Task: estimate the r²SCAN-D4/SMD//B3LYP-D4 result for the cleavage of the Si–O bond by aqueous HF$_{2}$⁻ in the Si(OSiH$_{3}$)(OH)$_{2}$-OSiH$_{3}$ cluster model of SiO$_{2}$ (explicit solvation by 4 further H2O, 1 mol dm⁻³ etchant, by an associative mechanism) (remark: this method missed its lab check).
Answer: Gibbs free energy of the reactant complex relative to the separated reactants at 25 °C 1.8 kJ mol⁻¹, activation free energy ΔG‡ from the isolated reactants to TS1 at 25 °C (H transfer with formation of the Si-F bond) 31.7 kJ mol⁻¹, Gibbs energy change from the separated reactants to the first intermediate (adduct) at 25 °C 24.4 kJ mol⁻¹, ΔG(separated reactants → TS2) at 25 °C (H transfer) 27.6 kJ mol⁻¹, G(INT2, adduct) − G(separated reactants) at 25 °C 27.0 kJ mol⁻¹ and G$_{rel}$ of the 3rd TS (Si-O bond-breaking step, T = 25 °C, zero at isolated reactants) 31.6 kJ mol⁻¹

Q: What does r²SCAN+rVV10//rev-vdW-DF2 give for the surface reaction CH$_{3}$(a) → CH$_{2}$(a) + H(a) on Ru(10$\bar{1}$5) with CH$_{3}$ preadsorbed at 7.4 nm⁻² (supercell area of 1.35 nm²) (remark: the same calculation in rev-vdW-DF2 missed its lab check on clean surfaces' barriers)?
A: The transition-state energy relative to the adsorbed reactant is 0.43 eV, the transition-state energy relative to the separately adsorbed products is 0.70 eV and the transition-state energy relative to that on the clean surface, both referenced to the gas phase is 0.84 eV.

Q: What does rev-vdW-DF2 give for the band of the C-H stretch of CH3 bonded to three Mo (the lower in wavenumber of 2 such; one mode per cell) at the reacting site after the step Pt(MeCp)Me3 → Pt(MeCp)Me2* + Me* on clean Mo(110) (1.1 nm² surface cell) (remark: such values missed their lab check in r2SCAN+rVV10; other bonds also changed, which the equation doesn't show; the product may have lower forms)?
A: The ω$_{harm}$ is 2577 cm⁻¹.

Task: estimate the HSE06-D3(BJ)//r²SCAN+rVV10 result for the etch step HF(g) → F (on 1 Ga) + H (on 1 As) (HF splitting its H-F bond, starting over Ga and As) on pristine In$_{0.5}$Ga$_{0.5}$As(110) (cell area 1.46 nm²) (remark: its k-points omit Γ, so the gap may be too wide; the alloy is an ordered stand-in).
Answer: calculated E$_{gap}$ (thin slab, incl. surface states, before reaction) 1.97 eV, position of the slab's highest filled level prior to reaction, with the vacuum level set to zero -5.54 eV, pre-reaction lowest unoccupied energy level of the slab with respect to vacuum -3.57 eV, calculated E$_{gap}$ (thin slab, incl. surface states, TS) 1.99 eV and calculated electronic band gap of the product-adsorbed thin slab, with surface states included 1.98 eV

Task: estimate the ωB97M-V/SMD//B3LYP-D4 result for the aqueous cleavage of the In-P bond of In(OH)2(H2O)-PH2 (a cluster model of InP) by H2SO4 (3 further explicit waters, etchant at 1 mol/L, its parts already together, a path on which the metal first binds the new group) (remark: this method missed its lab check; includes the metal's uptake of water; the metal may hold too few waters).
Answer: free energy of activation for step 1 (hydrogen transfer) relative to the separate reactants at 25 °C -14.5 kJ mol⁻¹, ΔG(INT1) relative to the separated reactants, bond intact and no new ligand but water on the metal, 25 °C -57.9 kJ mol⁻¹, ΔG‡(TS2) with respect to the separated reactants for In–O bond formation at 25 °C -23.1 kJ mol⁻¹ and G$_{rel}$ of the 3rd TS (In-P bond-breaking step, T = 25 °C, zero at isolated reactants) -47.8 kJ mol⁻¹

Q: What does r²SCAN+rVV10//rev-vdW-DF2 give for the reaction Pt(CH2CHCH2)2(g) + O3(g) → Pt(s) + 2 CH2CCH2(g) + O2(g) + H2O(g) (remark: this method missed its lab check, putting depositions too far uphill)?
A: The ΔE$_{elec}$ of reaction is -2.26 eV, the Δ$_{r}$G at 200 °C, p$_{i}$ = 1 bar for every gas is -3.99 eV, the Δ$_{r}$G at 300 °C, p$_{i}$ = 1 bar for every gas is -4.32 eV and the Δ$_{r}$G at 400 °C, p$_{i}$ = 1 bar for every gas is -4.65 eV.

Task: estimate the PBEsol ΔSCF on r²SCAN+rVV10 geometries result for a surface Ti atom (bonded to 5 N, and to C of the adsorbate; 0.1 Å below the adsorbate-free surface's top heavy atom; one of 2 alike) beside intact adsorbed BMe3 on bare TiN(100) (coverage 0.86 per nm²) (remark: its lab check passed, but had no case like this; its calibration, in a metal, may not carry over).
Answer: Ti 2p3/2 core-level binding energy relative to E$_{F}$ (calibrated against one experimental peak) 454.80 eV

Q: What does HSE06 + one-dimensional multiphonon theory give for Si on Ge's site next to a vacancy of Ge in diamond-cubic Ge (space group Fd-3m) (net spin 2 μB at charge -2 and 1 μB at charge -3) (remark: the spin is unsure; the pair isn't bound at some charges; depends on the cell's size; from an extrapolated curve; other routes probably dominate; such values missed their lab check badly, and real capture can be far faster)?
A: The electron-capture cross section of the -2 charge state at 300 K, direct multiphonon process is 4.8e-18 cm², the electron-capture cross section of the -2 charge state at 150 K, direct multiphonon process is 1.4e-19 cm², the electron-capture cross section of the -2 charge state at 450 K, direct multiphonon process is 2.1e-17 cm², the direct multiphonon rate coefficient for electron capture at T = 300 K into the defect with initial charge q = -2 is 1.2e-10 cm³/s and the E$_{a}$ of the electron capture cross section around 300 K, defect initially in charge state -2 is 0.11 eV.